DFT results

Within r2SCAN and r2SCAN+rVV10, YAgTe2 (P-42_1m) is found to have a maximum polar-mode LO frequency ωLO of 197 1/cm.
Within r2SCAN+U and HSE06, RbVOF3 (Pbam) is found to have a maximum polar-mode LO frequency ωLO of 1063 1/cm.
Sr4Hf3IrO12 (P-1) was studied in PBEsol+U, where its maximum polar-mode LO frequency ωLO equals 711 1/cm.
CrVS3 (P2_1/m) was studied in r2SCAN and PBEsol+U, where its maximum polar-mode LO frequency ωLO equals 421 1/cm.
In the lab, Si (Fd-3m) shows a zone-centre LO phonon of 520 cm⁻¹ (single crystal, wafer substrate, Raman). Within r2SCAN, Si (C2/m) is found to have a maximum polar-mode LO frequency ωLO of 500 1/cm.
Within r2SCAN and r2SCAN+rVV10, AgIn4AlSe8 (P-42m) is found to have a maximum polar-mode LO frequency ωLO of 370 1/cm.
Within r2SCAN+U and HSE06, Na3Fe5O9 (C2/c) is found to have a maximum polar-mode LO frequency ωLO of 766 1/cm.
Within r2SCAN and r2SCAN+rVV10, HfZr2S6 (C2/m) is found to have a maximum polar-mode LO frequency ωLO of 345 1/cm.